Simulation summary

[LAK on r²SCAN geometries] amorphous multicomponent oxide with In, Ga and Zn cations in a mole ratio of 3:1:2, O atom (bonded to 2 Ga and 2 Zn; 3.05 Å from the defect) at an O vacancy holding one H (charge -1; as H on metal; the missing O was bonded to 2 In and 1 Ga; nearest metals In at 2.0 Å, In at 2.3 Å, Ga at 2.4 Å, Ga at 3.0 Å and Zn at 3.5 Å) (remark: such values missed their lab check; a learned potential made the glass; metals trap two of the electrons, and in HSE06 such forms are almost never as stable as charge +1): quadrupole coupling C_Q of ¹⁷O = -2.30 MHz
[ωB97X-D3(BJ)] gaseous SnF(dmamp)⁺, doublet, cation of: (1-dimethylamino-2-methyl-2-propoxo)fluorotin: zero-point energy = 5.562 eV
[ωB97M-V/SMD//B3LYP-D4 with no outer waters and a literature proton hydration energy] the aqueous equilibrium [Ru(NO3)(H2O)5]⁺ ⇌ [Ru(NO3)(OH)(H2O)4] + H⁺, ligand, in any protonation state: nitrate (remark: this method missed its lab check; the method's mean absolute error on like measurements is 4.1 log units): pKa at 25 °C = 11.3, standard Gibbs energy of reaction at 25 °C = 64.5 kJ/mol
[LAK ΔSCF on r²SCAN geometries] metal-insulator-metal stack (amorphous Al2O3, TaN(001) electrodes, O excess of 4.8 atoms/nm²), mean line of the regular O atoms 3 to 5.5 Å from the metal in the amorphous Al2O3 in a stack (remark: one small model of the interface; the stack has a lower, rebuilt form; the oxide's binding energies are probably too high): core-level O 1s binding energy (from the Fermi level, calibrated to one measured line) = 532.11 eV
[rev-vdW-DF2//r²SCAN+rVV10] bare (0001) face of ruthenium, full inhibitor layer of bis(dimethylamino)dimethylsilane (bound by SiMe2(NMe2)2 → SiC6H17N2* + ½ H2), A = 1.57 nm², θ = 1.9 molecules nm⁻² (remark: r2SCAN+rVV10 missed its lab check on layers' densities and losses): mean reaction energy per molecule = -1.12 eV, reaction energy of putting back the most weakly held molecule = -0.57 eV
[r²SCAN ΔSCF] amorphous Al2O3 between Mo(110) electrodes with 6.2 more O per nm², O atom (bonded to 3 Al at 1.77 to 1.87 Å; 4.7 Å into the amorphous Al2O3 from the electrode's outer plane) in a stack (remark: atoms' shifts narrowly missed their lab check; one small model of the interface; the stack has a lower, rebuilt form; the shift's zero is unsure by a few tenths of an eV): core-level O 1s binding-energy shift (relative to the mean line 3 to 5.5 Å from the metal in the amorphous Al2O3) = 0.10 eV
[DFT (r2SCAN)] a-InGaZnO4 at a low density of 4.75 g/cm³, Zn atom (bonded to 4 O at 1.92 to 2.10 Å), defect-free quenched configuration #3 (remark: such values missed their lab check; a learned potential made the glass): quadrupole coupling C_Q of ⁶⁷Zn = 21.7 MHz, field-gradient asymmetry η = 0.33
[HSE06 on r²SCAN geometries] amorphous multicomponent oxide with In, Ga and Zn cations in a mole ratio of 10:1:1, Ga atom (bonded to 4 O; 3.61 Å from the defect) at an O vacancy holding one H (charge -1; as H on metal; the missing O was bonded to 3 In; nearest metals In at 2.1 Å, In at 2.1 Å, In at 3.1 Å, In at 3.6 Å and Ga at 3.7 Å) (remark: such values missed their lab check; a learned potential made the glass; it may ionize in a larger cell; metals trap two of the electrons, and in HSE06 such forms are almost never as stable as charge +1; includes a lasting rearrangement of the glass): quadrupole coupling C_Q of ⁷¹Ga = -16.7 MHz
[B2GP-PLYP-D3(BJ)//ωB97X-D3(BJ)] gaseous MoBr4⁻, quartet, anion of: molybdenum tetrabromide (remark: the doublet is spin-contaminated, so the true gap may differ much): electronic energy of the doublet relative to the quartet = 0.47 eV
[r²SCAN-D4/SMD//B3LYP-D4] Si(OH)3-H oxidation at the Si-H bond (oxidant: HO2⁻, solvent: water), extra explicit H2O: 3, etchant: 1 mol/L, reaction type: multistep oxidation (remark: this method missed its lab check): Gibbs energy of the reactant complex relative to the separated reactants (25 °C) = -17.7 kJ/mol, Gibbs energy of the first transition state relative to the separated reactants (Si-O forms, 25 °C) = 11.7 kJ/mol, Gibbs energy of the intermediate relative to the separated reactants (adduct, 25 °C) = 0.3 kJ/mol, Gibbs energy of the second transition state relative to the separated reactants (H-O forms, Si-H breaks, O-O breaks and H transfer, 25 °C) = 5.5 kJ/mol, Gibbs energy of the product complex relative to the separated reactants (25 °C) = -454.3 kJ/mol
[DD-r²SCAN] monoclinic hafnium(IV) oxide, Ti-C pair (Ti_Hf–C_O), most stable configuration of each charge state (remark: its two charges lie on unlike sites or axes; not checked against measurements): transition level above valence band (+2/-2) = 3.62 eV, pressure coefficient of the transition level's height above the valence band (+2/-2) = 13 meV/GPa, pressure coefficient of the transition level's depth below the conduction band (+2/-2) = -5 meV/GPa
[r²SCAN+rVV10] amorphous TiO2 surface bearing 4.1 OH groups per nm², inhibitor layer of ethanol (bound by EtOH + OH* → C2H5O* + H2O), surface cell area 1.46 nm² (remark: this method missed its lab check on layers' densities and losses; one patch of a glass that a learned potential made; sensitive to the site): reaction energy per added molecule (from 0 to 0.7 per nm²) = -0.41 eV, reaction energy per added molecule (from 0.7 to 1.4 per nm²) = -0.32 eV, reaction energy per added molecule (from 1.4 to 2 per nm²) = -0.22 eV, reaction energy per added molecule (from 2 to 2.7 per nm²) = 0.00 eV, reaction energy per added molecule (from 2.7 to 3.4 per nm²) = 0.04 eV, reaction energy per added molecule (from 3.4 to 4.1 per nm²) = 0.09 eV